Computed values

## CrGeTe3 (space group R-3, no. 148), neutral Ge vacancy, Ge-rich growth conditions
r²SCAN+rVV10 results
defect formation energy: 1.48 eV